Crystal  Space group  System  Theory  Result
L21 LaAg2In  -  -  GGA-PBEsol  density of states within about 0.2 eV of the Fermi energy 0.392 states/eV per atom; avg. Fermi velocity vF 6.198 10⁵ m/s
La2Sc3N5  #71  -  GGA-PBE  density of states within about 0.2 eV of the Fermi energy 0.093 states/eV per atom
Ta2CN  P4/nmm  +3% biaxial strain in the (100) plane  WC  density of states within about 0.2 eV of the Fermi energy 0.379 states/eV per atom; strain energy Es 34.85 meV per atom; avg. in-plane stress (+ = tension) 16.22 GPa
D022 HfAl3  #139  -  WC  density of states within about 0.2 eV of the Fermi energy 0.324 states/eV per atom; avg. Fermi velocity vF 6.395 10⁵ m/s